Simulation summary

With HSE06 ΔSCF on r²SCAN geometries, we obtain for a H interstitial adjacent to a substitutional In atom in germanium (at the measured lattice, charge 0, atom: Ge with 3 Ge at 2.42 to 2.44 Å and 1 In at 2.52 Å, 2.5 Å from the defect) (remark: such values missed their lab check; one k-point can split like atoms by about 0.3 eV) a core-level Ge 2p binding-energy shift (relative to the perfect crystal) of -0.33 eV.